DFT results

## LaPd2Zn (space group Cmcm)
DFT-PBE results
G-modulus: 24.4 GPa
E-modulus: 67 GPa